With DFT (r2SCAN), we obtain for Lu1 Ni5 [P6/mmm] a small-sphere absorption in water over the 400–700 nm range of 16 μm²/μm³ and a small-sphere absorption in water over the 700–1350 nm range of 4.4 μm²/μm³. With hybrid DFT (HSE06), we obtain for Eu1 P2 Zn2 [P-3m1] a calculated minimum direct band gap of 1.27 eV. Calculations on Y2Pd3Ag4 [C2/m] with DFT (r2SCAN) yield an imaginary part of the interband dielectric function at 3 eV of 13 and an imaginary part of the interband dielectric function at 5 eV of 7.0. Calculations on Ag1 Al4 Ba3 [Pmmn] with DFT (r2SCAN) yield a bulk resistivity times mean free path along the axis where the product is largest of 230 ×10⁻¹⁶ Ω m². With DFT (r2SCAN), we obtain for Cr3Si-type Mo<sub>3</sub>Os a real part of the dielectric constant at a wavelength of 633 nm of -11 and an Im(ε) at 633 nm of 36. With r²SCAN+rVV10 shifted to the HSE06 gap, we obtain for C<sub>5</sub>H<sub>18</sub>B<sub>9</sub>N [P-1] an absorption threshold for vertical transitions at α = 1 μm⁻¹ of 3.71 eV, a calculated onset energy in excess of the band gap E<sub>g</sub> of 0.02 eV, an absorption threshold for vertical transitions at α = 10 μm⁻¹ of 3.78 eV, a direct absorption coefficient at 589 nm of 0.00 per μm and an ideal solar cell efficiency for a 0.5 μm thick absorber with direct absorption only of 0.5 %. Calculations on Ca5 Zn2 [C2/c] with DFT (r2SCAN) yield an ω<sub>p</sub> of 2.67 eV, a Fermi velocity v<sub>F</sub> (rms) of 3.13 ×10⁵ m/s, a ρλ of 23.5 ×10⁻¹⁶ Ω m², a min. plasma freq. of 2.30 eV, a largest principal plasma frequency of 3.02 eV and a ρ × λ (best axis) of 19.5 ×10⁻¹⁶ Ω m². With DFT (r2SCAN), we obtain for Ga1 Hf1 Pd1 Rh1 [I-4m2] an average QTAIM charge of Hf of 1.71 e, an average QTAIM charge of Rh of -0.99 e, an average QTAIM charge of Pd of -0.82 e and an average QTAIM charge of Ga of 0.10 e. Calculations on Ga1 Ni1 Te2 [I-42d] with r²SCAN+rVV10 yield a NN Ni–Te separation of 2.46 Å and a NN Ga–Te separation of 2.66 Å. With DFT (r2SCAN), we obtain for Ag4 Ca3 Y1 [P4/mmm] an unscreened Drude plasma frequency ħω_p of 5.41 eV, a minimum unscreened plasma energy over polarizations of 5.22 eV, a lowest plasmon energy of 10.27 eV, a −ε′/ε″ (633 nm) of 0.72, a solar energy absorption of an opaque layer of 32 % and a visible light transmittance of a 10 nm film of 52 %. With DFT (r2SCAN), we obtain for In1 Ru2 V1 [P4/mmm] a mean ε2 over 800–2500 nm (interband only, no Drude term) of 26. With hybrid DFT (HSE06), we obtain for Ni5(Se2O5)2(HSeO3)2Cl4 [C2/c] a max abs(m) in Ni atomic spheres of 1.72 Bohr magnetons. With DFT (r2SCAN), we obtain for Ni5 Sn1 Y12 [Immm] an ω<sub>p</sub> of 1.67 eV, a Fermi velocity v<sub>F</sub> (rms) of 1.73 ×10⁵ m/s, a ρλ of 33.2 ×10⁻¹⁶ Ω m², a min. plasma freq. of 1.61 eV, a largest principal plasma frequency of 1.75 eV and a ρ × λ (best axis) of 31.2 ×10⁻¹⁶ Ω m². With DFT (r2SCAN), we obtain for Ba1 In5 [P6/mmm] a d<sub>NN</sub>(In–In) of 3.00 Å and a NN Ba–In separation of 3.73 Å. Calculations on CoRe<sub>2</sub>O<sub>8</sub>·4H<sub>2</sub>O [P-1] with r²SCAN+U+rVV10 yield an average QTAIM charge of Co of 1.51 e, an average QTAIM charge of Re of 2.95 e, an average QTAIM charge of O of -1.04 e and an average QTAIM charge of H of 0.64 e. With DFT (r2SCAN), we obtain for Co1 Rh2 W1 [Amm2] an E<sub>form</sub> of -0.15 eV atom⁻¹. Calculations on Ce1 K2 Sb1 Se4 [P2/m] with r²SCAN+rVV10 shifted to the HSE06 gap yield a static refractive index n(0) of 2.48, a high-frequency dielectric constant ε<sub>∞</sub> of 6.14, a n(589 nm) of 2.66, a birefringence in the long-wavelength limit of 0.239, a Δn(589 nm) of 0.348 and an absorption threshold for vertical transitions at α = 1 μm⁻¹ of 3.15 eV. Calculations on C2 Ga1 Mo2 Ti1 [P6<sub>3</sub>/mmc] with DFT (r2SCAN) yield an imaginary part of the interband dielectric function at 3 eV of 17 and an imaginary part of the interband dielectric function at 5 eV of 13. With DFT (r2SCAN), we obtain for Rh1 Sc1 Si3 [Cmmm] a real part of the dielectric constant at a wavelength of 633 nm of 5.9 and an Im(ε) at 633 nm of 15. With DFT (r2SCAN), we obtain for hilgardite-3A (Ca<sub>2</sub>B<sub>5</sub>O<sub>9</sub>Cl·H<sub>2</sub>O) [P1] an energy above the ground-state hull of 0.0 meV/atom, a crystal binding energy relative to isolated atoms of 6.05 eV atom⁻¹ and a density of 2.69 g/cm³. Experiment gives Ca2B5O9Cl(H2O) (hilgardite, Cc) a density of 2.71 g/cm³. With r²SCAN+rVV10, we obtain for K6OCl4 [R-3c] a CBM effective mass of 0.48 m_0. Calculations on C<sub>16</sub>H<sub>20</sub>Cl<sub>2</sub>CuN<sub>8</sub>O<sub>6</sub> [P-1] with r²SCAN+rVV10 shifted to the HSE06 gap yield an absorption threshold for vertical transitions at α = 1 μm⁻¹ of 4.17 eV, a calculated onset energy in excess of the band gap E<sub>g</sub> of 0.70 eV, an absorption threshold for vertical transitions at α = 10 μm⁻¹ of 4.78 eV, a direct absorption coefficient at 589 nm of 0.00 per μm and an ideal solar cell efficiency for a 0.5 μm thick absorber with direct absorption only of 0.0 %. With DFT (r2SCAN), we obtain for B1 F1 Mg2 O3 [Pnma] a single-crystal elastic constant C11 of 288 GPa, a single-crystal elastic constant C12 of 66.7 GPa, a single-crystal elastic constant C13 of 79.0 GPa, a single-crystal elastic constant C22 of 212 GPa, a single-crystal elastic constant C23 of 64.6 GPa and a single-crystal elastic constant C33 of 278 GPa. Calculations on Fe1 Ga2 Ta3 Zr3 [P-62m] with DFT (r2SCAN) yield an electric field gradient V<sub>zz</sub> at Zr of 6.62 ×10²¹ V/m², an asymmetry parameter η of the Zr EFG tensor of 1, an abs(C<sub>Q</sub>) for Zr of 28.2 MHz, a highest zero-field quadrupole resonance frequency of the Zr nuclei of 7.46 MHz, an electric field gradient V<sub>zz</sub> at Ta of 7.20 ×10²¹ V/m² and an asymmetry parameter η of the Ta EFG tensor of 0.36. With DFT (r2SCAN), we obtain for La2CuPtO6 [C2/m] a calculated band gap E<sub>g</sub> of 0.93 eV. Calculations on Br9 Rb3 Sb2 [P-3m1] with r²SCAN+rVV10 yield a density of states effective mass for electrons of 0.85 m_0, an effective density of states in the conduction band at room temperature of 2e+19 cm⁻³, an energy separation between the two lowest conduction bands of 0.26 eV, a hole effective mass of 0.85 m_0, a m<sub>h</sub>* (DOS) of 2.0 m_0 and a 300 K effective density of valence-band states N<sub>V</sub> of 7.1e+19 cm⁻³. Calculations on La2TiCo16 [R3m] with DFT (r2SCAN) yield a volume per atom of 13.4 A^3/atom. Calculations on Ce3 Sn1 [Pm-3m] with DFT (r2SCAN) yield an imaginary part of the interband dielectric function at 0.5 eV of 78, an imaginary part of the interband dielectric function at 0.75 eV of 55, an imaginary part of the interband dielectric function at 1 eV of 48, an imaginary part of the interband dielectric function at 1.25 eV of 40, an imaginary part of the interband dielectric function at 1.5 eV of 25 and an imaginary part of the interband dielectric function at 2 eV of 21. Calculations on C<sub>10</sub>H<sub>11</sub>NO<sub>2</sub> [P2<sub>1</sub>] with r²SCAN+rVV10 yield an electric field gradient V<sub>zz</sub> at N of -7.92 ×10²¹ V/m², an asymmetry parameter η of the N EFG tensor of 0.07, an abs(C<sub>Q</sub>) for N of 3.91 MHz and a highest zero-field quadrupole resonance frequency of the N nuclei of 3.00 MHz. Calculations on P2 Pd2 Sr1 Y1 [P-3m1] with DFT (r2SCAN) yield an Y 4d orbital occupancy per atom of 1.9, a Pd 4d orbital occupancy per atom of 9.3, a mean energy of the filled palladium 4d states measured from the Fermi level of -3.38 eV, a P 3p orbital occupancy per atom of 4.1 and a mean energy of the filled phosphorus 3p states measured from the Fermi level of -3.11 eV. With DFT (r2SCAN), we obtain for Ba3 O9 Pb2 Th1 [P-3m1] an energy above the ground-state hull of 36 meV/atom, a crystal binding energy relative to isolated atoms of 5.36 eV atom⁻¹, a density of 7.89 g/cm³ and a heat of formation with spin-orbit effects included of -2.447 eV atom⁻¹. Calculations on ScPt2Zn [I4/mmm] with DFT (r2SCAN) yield an electric field gradient V<sub>zz</sub> at Sc of -1.49 ×10²¹ V/m², an asymmetry parameter η of the Sc EFG tensor of 0.00, an abs(C<sub>Q</sub>) for Sc of 7.93 MHz, a highest zero-field quadrupole resonance frequency of the Sc nuclei of 1.70 MHz, an electric field gradient V<sub>zz</sub> at Zn of -1.81 ×10²¹ V/m² and an asymmetry parameter η of the Zn EFG tensor of 0.00.